compound	symmetry	system	functional	remark	result
LaNiSn	P63/mmc	-	hybrid DFT (HSE06)	-	bulk elastic modulus 65 GPa
orthorhombic BiCdCaK2Sb	#24	-	DFT-PBEsol	without LO-TO splitting	highest Γ-point phonon frequency 203 cm-1
NaAgCdGeSe4	I-4	+1% uniaxial strain along [100], other dimensions held	DD-RSH-CAM	-	calculated band gap 2.31 eV
tetragonal zinc orthostannate (Zn2SnO4)	#141	at 9 GPa	DFT (r2SCAN)	-	calculated band gap 1.67 eV